crystal, space group, system, method, theoretical E_g [eV]
CoPt4Ni, P4/mmm, "+2.25% uniaxial strain along [100], other dimensions held", HISS, 0.0
HfSnO4, "P21/c, no. 14", -, hybrid DFT (HSE06), 4.4